First-principles data

Sc3CoC4 [Immm] by DFT (r2SCAN) → formation energy -0.5 eV/atom
CaMg30TiO32 [P4/mmm] by r2SCAN+U → volume 10 Å³/atom
Mn15Ni16Pd [Fm-3m] by DFT (r2SCAN) → volume 12 Å³/atom
TaNbW [Fmm2], dilute Pt solute by DFT (r2SCAN) → heat of solution of Pt -1.45 eV, heat of solution of Pt at saturation 0.56 eV, change of volume by one atom of Pt -3.5 Å³
Li2GeTe3 [Cmc2_1] by r2SCAN+rVV10 → volume 30 Å³/atom
Na3AlP2 [Ibam] by r2SCAN+rVV10 → magnetic moment 0.0 μB/atom
Fe3Co4Ge [P4/mmm], (100) face by DFT (r2SCAN) → adsorption energy of H2O by r2SCAN -0.52 eV, adsorption energy of NH3 by r2SCAN -0.89 eV, adsorption energy of H2O less that of NH3 by r2SCAN 0.37 eV
CdSbO2F [P2_1/c] by r2SCAN+rVV10 → magnetic moment 0.0 μB/atom
IrSi2 [Fm-3m] by DFT (r2SCAN) → energy of the cheapest swap of two unlike atoms 2.15 eV
lime (CaO) by hybrid DFT (HSE06) → theoretical least direct gap 5.73 eV, density 3.37 g/cm³, energy above competing phases -919 meV/atom [experiment: smallest direct gap 6.88 eV (NaCl type, single crystal, 2 K, direct gap at X point), density 3.3 g/cm³ (298 K)]
PrCo2As2 [I4/mmm] by DFT (r2SCAN) (remark: 4f moments left out; the magnetic order is undecided) → magnetic moment 0.4 μB/atom
Er5NiS4 [I4/m] by DFT (r2SCAN) → volume 21 Å³/atom